r2SCAN, of the electrons alone, at long wavelengths run on Sc2O3 [R-3c] finished: index of refraction = 2.095, optical birefringence = 0.073; vs observed: Sc2O3 (Ia-3): refractive index 1.91
HSE06, of the electrons alone, at long wavelengths run on Ho2CaO4 [Fd-3m] finished: index of refraction = 1.818, optical birefringence = 0.000
HSEsol, of the electrons alone, at long wavelengths run on MgHfN2 [I41/amd] finished: index of refraction = 2.645, optical birefringence = 0.073
r2SCAN, of the electrons alone, at long wavelengths run on RbYSe2O8 [I-4] finished: index of refraction = 1.796, optical birefringence = 0.027
r2SCAN, of the electrons alone, at long wavelengths run on ordered Zr0.5Ti0.5O2 [P21212] finished: index of refraction = 2.378, optical birefringence = 0.141; vs observed: Zr0.5Ti0.5O2 (Pbcn): refractive index 2.2 (film, at 500 nm)
HSE06, of the electrons alone, at long wavelengths run on Al7GaLa8O24 [R-3] finished: index of refraction = 2.044, optical birefringence = 0.017
r2SCAN, of the electrons alone, at long wavelengths run on barium tetragermanate-type BaSi4O9 [P321] finished: index of refraction = 1.692, optical birefringence = 0.037
r2SCAN, of the electrons alone, at long wavelengths run on InCd2AgS4 [Pmn21] finished: index of refraction = 2.417, optical birefringence = 0.022
r2SCAN, of the electrons alone, at long wavelengths run on wakefieldite (VYO4) finished: index of refraction = 1.991, optical birefringence = 0.189; vs observed: refractive index 1.98 (zircon type, at 589 nm, synthetic), size of the birefringence 0.23 (tetragonal, single crystal, at 589 nm)
HSE06, of the electrons alone, at long wavelengths run on wolframite-type GaTaO4 [P2/c] finished: index of refraction = 2.086, optical birefringence = 0.097
HSE06, of the electrons alone, at long wavelengths run on ilmenite-type MgGeO3 [R-3] finished: index of refraction = 1.814, optical birefringence = 0.076; vs observed: MgGeO3 (phase not stated): refractive index 1.755 (at 589 nm, middle principal value)
PBE0, of the electrons alone, at long wavelengths run on AlSc15Mg8O32 [R-3m] finished: index of refraction = 1.856, optical birefringence = 0.011
PBEsol, of the electrons alone, at long wavelengths run on Ti2Sm2O7 [Fd-3m] finished: index of refraction = 2.468, optical birefringence = 0.000
r2SCAN, of the electrons alone, at long wavelengths run on ordered Sr0.25Ca0.75O [Pm-3m] finished: index of refraction = 1.878, optical birefringence = 0.000
B3LYP, of the electrons alone, at long wavelengths run on La7Ag8GaO16 [Cm] finished: index of refraction = 2.017, optical birefringence = 0.040
HSE06, of the electrons alone, at long wavelengths run on M-YTaO4 [C2/c] finished: index of refraction = 2.018, optical birefringence = 0.116
r2SCAN, of the electrons alone, at long wavelengths run on GaY15Ge16O56 [Cm] finished: index of refraction = 2.015, optical birefringence = 0.004
r2SCAN, of the electrons alone, at long wavelengths run on SnZrO4 [Cmmm] finished: index of refraction = 2.078, optical birefringence = 0.148
r2SCAN, of the electrons alone, at long wavelengths run on TiHfBa2O6 [Fm-3m] finished: index of refraction = 2.244, optical birefringence = 0.000
r2SCAN, of the electrons alone, at long wavelengths run on SnTi4O10 [P-1] finished: index of refraction = 2.473, optical birefringence = 0.235
r2SCAN, of the electrons alone, at long wavelengths run on Sc6Ba5O14 [Cmc21] finished: index of refraction = 1.853, optical birefringence = 0.014
r2SCAN, of the electrons alone, at long wavelengths run on cassiterite (SnO2) finished: index of refraction = 2.029, optical birefringence = 0.086; vs observed: refractive index 1.996 (tetragonal, at 589 nm), size of the birefringence 0.097 (cassiterite (rutile), at 589 nm)
r2SCAN, of the electrons alone, at long wavelengths run on Bi4La2O9 [P21/c] finished: index of refraction = 2.218, optical birefringence = 0.084
HSE06, of the electrons alone, at long wavelengths run on Al4GeO8 [C2/m] finished: index of refraction = 1.724, optical birefringence = 0.061